Computed values

[r2SCAN] Ni₃La₄O₁₀(171) surface (Cmce): work function = 5.0 eV
[r2SCAN+rVV10] Nb₃TiAg₈Sr₃O₁₃(001) surface (P4/nmm): work function = 4.7 eV